DFT results

With r2SCAN, we obtain for barium-site cesium (CsBa) in cubic perovskite BaNbO$_3$ in Pm-3m (substituted fraction x = 1/8) a D(E) averaged from about 0.4 eV below to about 0.4 eV above E$_F$ of 0.270 states/eV per atom.
Calculations on trigonal Mg-Ag-Ga-Al compound Mg$_3$Ag$_2$Ga$_4$Al$_2$ in P-3m1 with r2SCAN+D4 yield a D(E) averaged from about 0.4 eV below to about 0.4 eV above E$_F$ of 0.249 states/eV per atom.
Calculations on a neutral germanium monovacancy (VGe) (site 5 of 6) in trigonal ordered GeS$_{0.5}$Se$_{0.5}$ in P3m1 (relative to the pure elements, supercell of 48 atoms) with PBEsol (remark: doubtful) yield a formation energy of 0.23 eV.
Calculations on a neutral sodium-on-cadmium antisite (NaCd) in monoclinic sodium cadmium germanide Na$_6$CdGe$_2$ in C2/m (36-atom supercell) with MS-B86bl (remark: doubtful) yield a D(E) averaged from about 0.4 eV below to about 0.4 eV above E$_F$ of 0.276 states/eV per atom.
With HSE06, we obtain for the (100) surface of tetragonal magnesium silver aluminum selenide Mg$_2$AgAlSe$_4$ in I-42m (11.9 Å thick) a γ$_{surf}$ of 0.69 J/m^2.
With PBEsol, we obtain for Cs2PbF6 in P-3m1 an E$_{form}$ of -2.45 eV atom⁻¹.
With HSE06, we obtain for trigonal scandium indium gallium nitride ScInGaN$_3$ in P-3m1 a calculated maximum gap around the Fermi energy of 2.745 eV and a calculated energy of the lowest unoccupied state relative to the highest occupied state of 2.745 eV.
With r2SCAN+rVV10, we obtain for the (10-11) surface of rhombohedral Pd-Ni-Zn compound Pd$_2$Ni$_2$Zn$_3$ in R-3m (3.5 Å thick) a D(E) averaged from about 0.2 eV below to about 0.2 eV above E$_F$ of 0.492 states/eV per atom.